Calculated properties

When the reaction SnI* + 3 F* → Sn vacancy + SnF3I(g) at a top Sn atom (originally bonded to 6 F) on (001)-oriented SnF₄ surface (surface area of 1.65 nm² per cell) is calculated with rev-vdW-DF2//r2SCAN+rVV10 (remark: not checked against measurements), the energy change on desorption of the etch product is 3.21 eV. We ran r2SCAN ΔSCF on r2SCAN+rVV10 geometries on an F atom (bonded to Ir of the surface; one of 3 alike) of reacted ClF3 (split into Cl (on Ir) and 3 × F (on Ir)) on O-covered Ir(111) (0.25 ML, fcc sites, 2×2) (surface concentration Γ = 0.98 nm⁻²) (remark: not checked against measurements; other products may be lower) and found that its F 1s BE shift (adsorbate-free surface's work function added, ref. average of the inequivalent Cl-bonded F atoms in ClF₃ gas) is -5.63 eV, its initial-state part of the F 1s shift (relative to F bonded to Cl in gaseous ClF3, the mean over its unlike such atoms, after adding the adsorbate-free surface's work function) is -2.27 eV and its final-state (screening) part of the F 1s shift (relative to F bonded to Cl in gaseous ClF3, the mean over its unlike such atoms, after adding the adsorbate-free surface's work function) is -3.36 eV. When the oxidation of the Si–H bond in Si(OH)₂F-H by peracetic acid in aqueous solution (1 M etchant, +3 explicit H2O, multi-step oxidation) is calculated with PBE0-D3(BJ)/SMD//B3LYP-D4 (remark: this method missed its lab check), the Gibbs free energy barrier at 25 °C (largest rise from the reactants or any preceding minimum) is 71.1 kJ mol⁻¹ and the log10 of the Eyring rate constant per bond (s⁻¹) at 25 °C and 1 M etchant is 0.3. When an O atom (neighbours Ga at 1.93 Å (which has 5 O), Zn at 1.95 Å (4 O), In at 2.13 Å (6 O), Zn at 2.27 Å (5 O); 2.52 Å from the defect) at interstitial H (charge 0; as H on metal; nearest metals Zn at 1.8 Å, Ga at 2.5 Å, Ga at 2.6 Å, Ga at 2.8 Å and Zn at 2.9 Å) in InGaZnO₄ (amorphous) is calculated with r2SCAN meta-GGA (remark: a learned potential made the glass; the structure isn't a minimum in HSE06; this form is never the stable one in HSE06), the ¹⁷O a_iso is -32.5 MHz, the smallest-magnitude principal component of the oxygen-17 hyperfine interaction is -18.5 MHz, the intermediate-magnitude ¹⁷O A-tensor principal component is -18.9 MHz and the principal ¹⁷O hyperfine coupling constant of largest magnitude is -59.9 MHz. We ran ωB97M-V//ωB97X-D3(BJ) on the gas-phase dissociative electron attachment e⁻ + LaCl2(SMe) → LaCl2⁻ + SMe (remark: not checked against measurements) and found that its thermochemical onset at 0 K is 2.51 eV. We ran r2SCAN+rVV10 on N2O adsorbed on Si(100)-(2×1), with one OH and one H on each dimer, and every OH on the same side of the row (coverage 0.85 per nm², intact) (remark: not checked against measurements; at best metastable, as a reacted form is lower in r2SCAN+rVV10) and found that its adsorption energy E_ads (negative = exothermic) is -0.27 eV. We ran r2SCAN meta-GGA on an O atom (bonded to 1 In and 3 Zn; 2.89 Å from the defect) at interstitial H (charge -1; as H on metal; nearest metals Zn at 1.6 Å, Zn at 1.9 Å, Zn at 2.6 Å, Ga at 2.8 Å and Zn at 3.2 Å) in amorphous In-Ga-Zn oxide (In:Ga:Zn = 1:1:2) (remark: not checked against measurements; a learned potential made the glass; usually not the lowest form at this charge; without the cell's charged background, about 0.2 eV higher per unit of positive charge; with the core hole its sign may differ) and found that its initial-state contribution to the O 1s binding energy shift from the average over O atoms in the defect-free film is 0.33 eV and its O 1s binding energy shift in the initial-state approximation, relative to the same atom without the defect is -0.01 eV. We ran DFT (PBEsol) on wurtzite GaN with Mg on 16.7% of the cation sites and Ti on 16.7% of the cation sites (stress-free, one quasi-random Ga32Mg8Ti8N48 cell) (remark: not checked against measurements) and found that its vL along c at constant D is 7.45 km/s. We ran r2SCAN meta-GGA on a Ga atom (bonded to 4 O; 2.97 Å from the defect) at an O vacancy (charge 0; the missing O was bonded to 1 In and 3 Ga; nearest metals Ga at 1.3 Å, In at 2.2 Å, Ga at 2.4 Å, Ga at 3.0 Å and In at 3.5 Å) in amorphous In-Ga oxide (In:Ga = 1:5) (remark: not checked against measurements; a learned potential made the glass; with the core hole its sign may differ) and found that its initial-state contribution to the Ga 1s binding energy shift from the average over Ga atoms in the defect-free film is 0.42 eV and its Ga 1s binding energy shift in the initial-state approximation, relative to the same atom without the defect is -0.07 eV. We ran rev-vdW-DF2 on r2SCAN+rVV10 geometries on the reaction Si-O + NH3 → Si-NH2 + H-O of one molecule with one Si-O bond in amorphous SiO_x (x = 1.75) in a supercell of composition Si₄₀O₇₀ (3-bond average, typical sites) (remark: barely checked against measurements; the glass is a bond-switching model; probably about 0.2 eV too low, to judge by coupled cluster on molecules; at some sites the attacked bond doesn't fully break) and found that its ETS (vs. free gas + empty glass) is 1.84 eV. When outward migration of hydrogen at Mo(110) (the most weakly bound atom of an adsorbed layer of 14.3 H atoms/nm² (8 per cell), with the others left on the surface, from its most stable site 2.15 to 4.3 Å deep to that up to 2.15 Å deep, no tunneling) is calculated with BEEF-vdW + harmonic transition-state theory on rescaled rev-vdW-DF2 geometries and vibrations (remark: not checked against measurements), the log₁₀ k (T = 200 °C, k in s⁻¹) is 10.5, the log₁₀ k (T = 300 °C, k in s⁻¹) is 11.0 and the log₁₀ k (T = 400 °C, k in s⁻¹) is 11.3. We ran DFT (PBEsol) on the Σ35 (513)[11-2] symmetric tilt grain boundary in rock-salt ZrN (remark: not checked against measurements) and found that its γGB is 2.448 J/m². When the gas-phase dissociation Ru(CO)3(OH2)⁺ → Ru(CO)2(OH2) + CO⁺ is calculated with ωB97M-V//ωB97X-D3(BJ) (remark: not checked against measurements), the energy of dissociation at 0 K is 9.07 eV. We ran PBE0-D3(BJ)//ωB97X-D3(BJ) on the dissociation of BHCl into BCl and H in the gas phase (remark: not checked against measurements) and found that its ΔE_diss(0 K) is 2.88 eV. We ran a mean-field microkinetic model on r2SCAN+rVV10//rev-vdW-DF2 (worse than guessing on published processes) on thermal ALD of TaSi2 on Si-terminated TaSi2(10-12) from TaI5, then Si3H8 (doses: 10 Pa for 2 s then 100 Pa for 10 s, with 5 s purges) (remark: this model missed its lab check; growth from the precursor alone may be false; saturation is unsure, as dense layers rebuild the surface; etching; that may be false, as this functional puts deposition too far uphill; the amount may depend on the film's assumed reach) and found that its net number of Si atoms deposited per unit area per cycle at 300 °C is -0.58 atoms/nm², its net number of Ta atoms deposited per unit area per cycle at 300 °C is -0.29 atoms/nm², its net number of Si atoms deposited per unit area per cycle at 400 °C is -10 atoms/nm² and its net number of Ta atoms deposited per unit area per cycle at 400 °C is -5.0 atoms/nm². When N at an interstitial site in zinc blende BP is calculated with r2SCAN with HSE06 band edges (remark: a lower state may be missing), the highest stable charge state is 1 e and the lowest thermodynamically stable charge state is -1 e. We ran B2GP-PLYP-D3(BJ)//ωB97X-D3(BJ) on the gas-phase dissociation TiCp2Me2 → TiCp2Me + CH3 (remark: not checked against measurements) and found that its ΔE_diss(0 K) is 1.97 eV. When a CuInP2S6-type monolayer of CuInP2Se6 (relaxed from a polar start, dipole pointing up) is calculated with DFT-LDA (remark: not checked against measurements), the lattice const. is 6.303 Å, the thickness d (outermost atomic plane to outermost atomic plane) is 3.44 Å, the out-of-plane dipole moment per unit area P_2D (positive upward) is 2.760 pC/m and the electrostatic potential difference (top vacuum minus bottom vacuum) is 0.312 V. We ran rev-vdW-DF2 on the reaction Ir(Me-amd)(CO)2* → Ir(Me-amd)(CO)* + CO* on Al/Ir-terminated IrAl(110) (Me-amd: N,N'-dimethylacetamidinate) and found that its iridium-carbon distance in the activated complex (bond being broken) is 2.87 Å, its magnitude of the TS imaginary frequency with the slab atoms held fixed is 30 cm⁻¹, its net QTAIM charge on the adsorbate in the transition state is -0.71 e and its ΔZPE‡ (forward) is -0.07 eV. We ran PBEsol + Boltzmann transport with a constant mean free path on L12 Pt₃Zn in Pm3̄m (after r2SCAN structural relaxation) (remark: the same calculation in r2SCAN missed its lab check) and found that its nH(295 K) from the magnitude of the mean Hall coefficient is 11.0 ×10²² cm⁻³ and its carrier Hall mobility normalised to a mean free path of 1 nm at 295 K is 0.835 cm2/V·s. When the reaction Ru(tmm)(CO)3 → Ru(tmm)(CO)2* + CO (Ru(tmm)(CO)3 = tricarbonyl(trimethylenemethane)ruthenium) at a full inhibitor layer of butylphosphonic acid (bound by BuPO3H2 + OH* → PC4H10O3* + H2O; 4.5 per nm²), less one molecule per cell, on hydroxylated m-ZrO₂(1̄11), bridging OH coverage 4.5 nm⁻² (A = 1.33 nm² per cell) is calculated with optB88-vdW//r2SCAN+rVV10 (remark: not checked against measurements; a surface atom is drawn up, over an unknown barrier; from a constrained structure, not a true saddle; the reference layer relaxed to a lower form), the TS energy relative to separated reactants is 5.48 eV, the activation barrier from the adsorbed state is 6.25 eV and the ΔETS, inhibited minus uninhibited surface, each at its best site is 4.84 eV. We ran transition-state theory on rev-vdW-DF2//r2SCAN+rVV10 on the reaction [C4H6O2]H* + RuO4 → [C4H6O2]ORuO2(OH)* at a full inhibitor layer of butanoic acid (bound by nPrCOOH + OH* → C4H7O2* + H2O; 3.4 per nm²), less one molecule per cell, on amorphous SiO₂ with 4.1×10¹⁴ OH/cm² (cell footprint 1.45 nm², gas pressure set to 10 Pa) (remark: not checked against measurements; one patch of a glass that a learned potential made; the slab has a lower form; with estimated vibrations) and found that its base-10 logarithm of the per-site net rate in s⁻¹ at 150 °C, assuming no competing reactions is -7.1, its base-10 logarithm of the per-site net rate in s⁻¹ at 250 °C, assuming no competing reactions is -6.6 and its base-10 logarithm of the per-site net rate in s⁻¹ at 350 °C, assuming no competing reactions is -7.4. We ran rev-vdW-DF2 on cyclo[CH(SiH)CHCHCHCH] adsorbed on Ni/Si-terminated NiSi(010) (axes b < a < c) and found that its r_max(C–C), adsorbate-internal bonds is 1.55 Å. We ran r2SCAN+rVV10 on the removal of one surface atom as In(g) on initially bare InP(110), after adsorbing 5.4 F per nm² (1.47 nm² cell) (remark: not checked against measurements; a rebuilt layer, which a real surface needn't reach; an upper bound) and found that its lowest-energy removal cost among the sites examined, any ligands taken off the surface is 5.56 eV. We ran HSE06 on r2SCAN+rVV10 geometries on Zr-doped 180° (010) domain wall (Zr on the Hf site) in the polar orthorhombic Pca2_1 phase of Hf₀.₅Zr₀.₅O₂ (opposite sign of tetragonal distortion in the two domains, no polar-layer offset, local Pbca structure, cations layered along [001], defect of charge 0 at fractional coordinates (0, 0, 0) of the paraelectric parent, wall area 53 Å² per defect, oxygen crosses the cation plane as the wall moves) (remark: not checked against measurements) and found that its ΔE‡ of the domain-wall step through the defect, easier direction is 0.848 eV, its ΔE‡ of the domain-wall step through the defect, harder direction is 0.853 eV, its highest overall energy barrier for domain-wall motion past the defect in the easier direction is 0.854 eV, its highest overall energy barrier for domain-wall motion past the defect in the harder direction is 0.855 eV and its total barrier to moving the same area of domain wall with no defect present is 0.849 eV. We ran transition-state theory on rev-vdW-DF2//r2SCAN+rVV10 (no better than guessing on published processes) on the initial uptake of dichlorobis(cyclopentadienyl)hafnium with no inhibitor on uncovered TiN(100) compared with amorphous SiO₂ having an OH density of 4.1 nm⁻² (precursor pressure of 10 Pa) (remark: this method missed its lab check on sticking probabilities; first steps on ideal surfaces, not a film's selectivity; one patch of a glass that a learned potential made; the limits are for a further step that takes 1 s or no time; the reference surface relaxed to a lower form; the slab has a lower form; this approach missed its lab check on selectivity; uptake on SiO2 may be too low; uptake on TiN(100) may be too low) and found that its lower limit of the base-10 logarithm of the rate of uptake on TiN(100) relative to that on SiO₂ at 150 °C is -2.4, its lower limit of the base-10 logarithm of the rate of uptake on TiN(100) relative to that on SiO₂ at 250 °C is -1.5, its lower limit of the base-10 logarithm of the rate of uptake on TiN(100) relative to that on SiO₂ at 350 °C is -0.9, its upper limit of lg(R_TiN(100)/R_SiO₂) at T = 150 °C is 3.3, its upper limit of lg(R_TiN(100)/R_SiO₂) at T = 250 °C is 3.1 and its upper limit of lg(R_TiN(100)/R_SiO₂) at T = 350 °C is 3.0. We ran r2SCAN+rVV10 on the etch step (*Ge)2(*SiH)GeF + HF(g) + H2O(g) → (*Ge)(*SiH)GeF2 + *GeH + H2O(g) (HF breaking the Ge-Ge back bond, with H2O as the proton's relay) on H-terminated Si₀.₅Ge₀.₅(100)-(2×1) surface with one H per dimer atom (surface area of 1.22 nm² per cell) (remark: one random arrangement of the alloy) and found that its product-state length of the new Ge-F bond is 1.74 Å and its product-state length of the new Ge-H bond is 1.54 Å. When cyclo[CH(O)CHCHCHCH] adsorbed on Co(0001) is calculated with RPBE//rev-vdW-DF2 (remark: the same calculation in rev-vdW-DF2 missed its lab check), the energy of formation from H₂O(g), CH₄(g) and H₂(g) is 7.50 eV. We ran r2SCAN+rVV10 on wurtzite AlN with 8.33% Ca and 8.33% Zr on the cation sublattice ((0001) epitaxial film, +1% biaxial strain, alloy modeled by one Al₄₀Ca₄Zr₄N₄₈ SQS) and found that its volume per cation is 22.74 Å^3, its lattice constant ratio (c/a) is 1.546, its u_avg (wurtzite internal parameter) is 0.3903 and its σin-plane, mean (+ tensile, − compressive) is 3.6 GPa. We ran r2SCAN+rVV10 on the reaction Si-H + CH3OH → Si-OCH3 + H2 of one molecule with one Si-H bond in hydrogenated amorphous silicon carbonitride (SiCN:H) with 39% H (modelled as Si36N22C28H54) (at the bond with the lowest transition state found) (remark: barely checked against measurements; the glass is a bond-switching model; probably about 0.2 eV too low, to judge by coupled cluster on molecules) and found that its Ea (from the molecule's lowest state next to the bond) is 1.47 eV. We ran HSE06 + transition-state theory with a kT/h prefactor on an N dangling bond (backed by two Si) near the interface of Si3N4 on the polar faces of Al0.25Ga0.75N (2.7 Å into the amorphous Si3N4 from interface 1, the metal face, (0001), of Al0.25Ga0.75N against Si3N4, total charge 0, reaction: N• + H2 → N-H + H) (remark: one path at one site in one model; the dangling bond's spin starts on another atom; the released atom ends up bonded, not free; more than one step, with one saddle converged; not checked against measurements) and found that its decadic logarithm of the forward rate constant in 1/s, corrected for zero-point energy, at 125 °C is 10.5, its decadic logarithm of the forward rate constant in 1/s, corrected for zero-point energy, at 400 °C is 11.7, its zero-point-corrected log10 of the reverse reaction rate in s⁻¹ at 125 °C is -9.8 and its zero-point-corrected log10 of the reverse reaction rate in s⁻¹ at 400 °C is -0.3. When the carbon recoil atom in SiC in F4̄3m (PKA bonded to 4 Si, 184-atom supercell, T = 0 K, recoil about 3° off [1̄1̄1̄] and 3° from the direction to a bonded neighbor, impact parameter 0.1 Å with the Si atom 1.9 Å ahead, single trajectory at a PKA energy of 46.9 eV) is calculated with r2SCAN molecular dynamics, the time at which the potential energy reaches its maximum is 53.0 fs, the distance between the recoiling atom and its original site at the time of maximum PE is 1.85 Å, the minimum C–C distance reached in the cell is 1.41 Å, the shortest C-Si interatomic distance in the supercell during the trajectory is 1.01 Å and the minimum Si–Si distance reached in the cell is 1.90 Å.